Computed values

r2SCAN run on diffusion of the pair of substitutional C and a vacancy on Si sites along the (011) twin boundary in C54 TiSi2, with a the shortest axis and c the longest (remark: not checked against measurements) finished: segregation energy referenced to the identical defect in bulk TiSi2 (negative values favor segregation) = 0.04 eV